DFT results

compound	system	experiment	method	mh* (harmonic average over directions) [m_0]	mean biaxial stress (tension positive) [GPa]
4H-SZn	+1.5% (0001) biaxial strain, out-of-plane dimension fixed	unstrained SZn (phase not stated): hole mass = 0.58 m_e	DFT-LDA	0.380	2.889